DFT results

| Crystal | System | Functional | Remark | Result |
|---|---|---|---|---|
| HfO2 in the amorphous state | one Kr atom, guest at the transition state, in the ring of 6 Hf and 6 O forming one cell's bottleneck, centered 0.51 Å from the nearest atom of the guest-free glass, with a closest Kr–Hf contact of 2.55 Å | r²SCAN+rVV10 | a learned potential made the glass; bonds of the glass change; one of the path's saddles is unconfirmed, so the barrier may be too low; a lower path may be missing | Bader charge of Kr 0.02 e; largest displacement of an atom of the glass 2.16 Å; strain energy of the glass 4.14 eV |
| AlN in the amorphous state | one Kr atom, guest at the transition state, in the ring of 5 Al and 5 N forming one cell's bottleneck, centered 1.48 Å from the nearest atom of the guest-free glass, with a closest Kr–Al contact of 2.50 Å | r²SCAN+rVV10 | a learned potential made the glass; bonds of the glass change; a lower path may be missing | Bader charge of Kr -0.14 e; largest displacement of an atom of the glass 1.77 Å; strain energy of the glass 5.20 eV; strain energy that stays once the gas is removed 0.18 eV |